First-principles data

Q: What does ωB97M(2) with measured sublimation enthalpies give for the reaction W((CH3)3CN)2(N(CH3)2)2(g) + 4 N2H4(g) → W(s) + 12 HCN(g) + 17 H2(g) (remark: the same calculation in ωB97M-V missed its lab check)?
A: The heat of reaction at 298 K (ΔH) is 15.44 eV.

Task: estimate the ωB97M-V with measured sublimation enthalpies and rev-vdW-DF2's formation energy of the solid result for the reaction Mo((CH3)3CN)2(N(CH3)2)2(g) + 2 SiH3N(CH3)2(g) → MoSi2(s) + 2 CH3C(CH2)CH3(g) + 2 CH3NCH2(g) + 4 HCN(g) + 9 H2(g) (remark: this method missed its lab check).
Answer: heat of reaction at 298 K (ΔH) 6.91 eV

Task: estimate the ωB97M(2) with measured sublimation enthalpies result for the reaction Rh(CH2CHCHCH2)Cp(g) + 9 HCOOH(g) → Rh(s) + 18 CO(g) + 29/2 H2(g) (remark: the same calculation in ωB97M-V missed its lab check).
Answer: heat of reaction at 298 K (ΔH) 12.58 eV

Q: What does ωB97M(2) with measured sublimation enthalpies give for the reaction Ru(cymene)(chd)(g) + O2(g) → Ru(s) + cyclo[C(C(CH2)(CH3))CHCHC(CH3)CHCH](g) + C6H6(g) + 2 H2O(g) (chd: 1,3-cyclohexadiene, cymene: p-cymene) (remark: the same calculation in ωB97M-V missed its lab check)?
A: The heat of reaction at 298 K (ΔH) is -3.96 eV.

Task: estimate the ωB97M(2) with measured sublimation enthalpies result for the reaction PtF6(g) + 3/2 (CH3)2NNH2(g) → Pt(s) + CH3NCH2(g) + HCN(g) + 1/2 N2(g) + 6 HF(g) (remark: the same calculation in ωB97M-V missed its lab check).
Answer: heat of reaction at 298 K (ΔH) -9.69 eV

Q: What does ωB97M(2) with measured sublimation enthalpies give for the reaction Ir(CH2CHCH2)(CO)3(g) + 7/4 O2(g) → Ir(s) + CH2CCH2(g) + 3 CO2(g) + 1/2 H2O(g) (remark: the same calculation in ωB97M-V missed its lab check)?
A: The heat of reaction at 298 K (ΔH) is -6.73 eV.

Q: What does CCSD(T) with measured sublimation enthalpies give for the reaction MoO2(acac)2(g) + 3 BH3(g) → Mo(s) + 2 CH2CCHCCH(g) + 3 BH2OH(g) + 3 H2O(g) (acac: acetylacetonate)?
A: The heat of reaction at 298 K (ΔH) is 2.44 eV.

Task: estimate the ωB97M(2) with measured sublimation enthalpies result for the reaction Cu(acac)2(g) + [Al(N(CH3)2)3]2(g) → Cu(s) + 2 Al(N(CH3)2)2(acac)(g) + 2 CH3NCH2(g) + H2(g) (acac: acetylacetonate) (remark: the same calculation in ωB97M-V missed its lab check).
Answer: heat of reaction at 298 K (ΔH) -0.04 eV

Task: estimate the ωB97M-V with measured sublimation enthalpies result for the reaction Co(CH2CHCH2)(CO)3(g) + 3/2 HCHO(g) → Co(s) + 3/2 C2H2(g) + 9/2 CO(g) + 5/2 H2(g) (remark: this method missed its lab check).
Answer: heat of reaction at 298 K (ΔH) 3.12 eV